{"compound": "a-InGaZnO4 model prepared by cooling at 3 K/ps", "system": "O atom (bonded to 1 In, 1 Ga and 2 Zn; 3.95 Å from the defect) at an O vacancy (charge +2; the missing O was bonded to 2 In, 1 Ga and 1 Zn; nearest metals Zn at 2.0 Å, In at 2.4 Å, Ga at 2.6 Å, In at 2.8 Å and Zn at 3.2 Å)", "method": "LAK on r2SCAN geometries", "remark": "such values missed their lab check; a learned potential made the glass", "oxygen-17 quadrupolar coupling C_Q [MHz]": -2.54}